First-principles data

crystal, system, theory, remark, min. Al-O bond distance [Å], largest bonded Al–O distance [Å], length of the Al-N bond to the adsorbed species [Å]
"Al2O3 (amorphous, 7.2 surface OH per nm²)", "surface Al atom (bonded to 4 O, and to N of the adsorbate; 1.7 Å below the adsorbate-free surface's top heavy atom) beside intact adsorbed Mo(NtBu)2(NMe2)2, θ = 0.45 nm⁻²", r²SCAN+rVV10, "one small patch, and a learned potential made the glass; the surface is metastable, as it has a lower form; at best metastable, as a reacted form is lower; a bond of the surface opens", 1.82, 1.99, 2.03